Crystal & System & Functional & Remark & A_iso(⁵³Cr) [MHz] & b(⁵³Cr) (hyperfine convention A∥ = a_iso + 2b) [MHz] \\
\hline
anatase titanium dioxide & Cr replacing Ti (CrTi), charge 0, spin 1, about C2v symmetry, nucleus: Cr with 6 O at 1.77 to 2.06 Å, part of the defect and with the most spin & HSE06 & transition-metal guests' couplings missed their lab check; the orbital term is left out, and may be large & 30.0 & -13.2 \\
hexagonal lanthanum oxide & Cr replacing La (CrLa), charge 0, spin 3/2, about Cs symmetry, nucleus: Cr with 4 O at 1.86 to 1.94 Å, part of the defect and with the most spin & HSE06 & transition-metal guests' couplings missed their lab check; the orbital term is left out, and may be large & 28.1 & 1.08 \\